Simulation summary

Compound	Case	Functional	Remark	Passivation reaction energy (negative if exothermic) exchanging atoms with F2 molecules and O2 molecules (Fermi level at mid-gap of monolayer MoS2) [eV]
O dangling bond (backed by one Al) with F in place of the O near the interface of amorphous Al2O3 on monolayer MoS2	distance from interface 2 into the amorphous Al2O3: 0.3 Å	HISS	one site in one model; includes a wider rearrangement of the stack; not checked against measurements	-2.90